1. CrCu2Se4 in #111, orbitals: Cr Cu Se: r2SCAN+rVV10 Se p-projected share of the highest occupied states of the isolated monolayer 71 %, monolayer CBM Cr(s) fraction 0.00 %, Cr-d weight at the CBM (freestanding layer) 70 %, monolayer CBM Cu(s) fraction 3 %, Cu-d weight at the CBM (freestanding layer) 12 %, monolayer CBM Se(s) fraction 0.00 %